{"formula": "W3Si4", "sg": "I4/mmm", "case": "gap: HSE06, wavelength: 365, period: 100, width: 30, height: 150", "xc": "an index that was given by hand", "remark": "with an index that was given by hand", "extinction ratio of the wire grid at 365 nm [dB]": 40.5, "pass-axis transmittance of the wire grid at 365 nm [%]": 62, "365 nm refractive index (RI) of the film": 3.38, "imaginary part of the film's refractive index at 365 nm": 2.54}
{"formula": "TaNiAl", "sg": "No. 38", "xc": "Meep, on r2SCAN", "extinction ratio of the wire grid at 365 nm [dB]": 28.7, "pass-axis transmittance of the wire grid at 365 nm [%]": 65}
{"formula": "TiCrAs2", "sg": "No. 164", "xc": "Meep, on r2SCAN", "extinction ratio of the wire grid at 365 nm [dB]": 29.6, "pass-axis transmittance of the wire grid at 365 nm [%]": 65}
{"formula": "hcp scandium", "sg": "No. 194", "xc": "Meep, on r2SCAN", "extinction ratio of the wire grid at 365 nm [dB]": 18.1, "pass-axis transmittance of the wire grid at 365 nm [%]": 62}
{"formula": "hcp Dy", "sg": "P63/mmc", "xc": "Meep, on r2SCAN", "extinction ratio of the wire grid at 365 nm [dB]": 24.0, "pass-axis transmittance of the wire grid at 365 nm [%]": 68}
{"formula": "B2 TiCo", "sg": "No. 221", "xc": "Meep, on r2SCAN", "extinction ratio of the wire grid at 365 nm [dB]": 41.2, "pass-axis transmittance of the wire grid at 365 nm [%]": 65}
{"formula": "Fe5GeB2", "sg": "No. 140", "xc": "Meep, on r2SCAN", "extinction ratio of the wire grid at 365 nm [dB]": 26.6, "pass-axis transmittance of the wire grid at 365 nm [%]": 65}
{"formula": "BaCoO2", "sg": "P3121", "case": "gap: own, wavelength: 365, period: 100, width: 30, height: 150", "xc": "Meep, on r2SCAN", "extinction ratio of the wire grid at 365 nm [dB]": 9.1, "pass-axis transmittance of the wire grid at 365 nm [%]": 75}
{"formula": "Y12Co6Al", "sg": "No. 204", "xc": "Meep, on r2SCAN", "extinction ratio of the wire grid at 365 nm [dB]": 23.6, "pass-axis transmittance of the wire grid at 365 nm [%]": 66}
{"formula": "Fe4AlSi3", "sg": "No. 123", "xc": "Meep, on r2SCAN", "extinction ratio of the wire grid at 365 nm [dB]": 26.1, "pass-axis transmittance of the wire grid at 365 nm [%]": 65}
{"formula": "FeB2", "sg": "Pnma", "case": "gap: own, wavelength: 365, period: 100, width: 30, height: 150", "xc": "Meep, on r2SCAN", "extinction ratio of the wire grid at 365 nm [dB]": 42.6, "pass-axis transmittance of the wire grid at 365 nm [%]": 62}
{"formula": "Cu3SiS4", "sg": "No. 31", "xc": "Meep, on r2SCAN", "extinction ratio of the wire grid at 365 nm [dB]": 3.8, "pass-axis transmittance of the wire grid at 365 nm [%]": 91}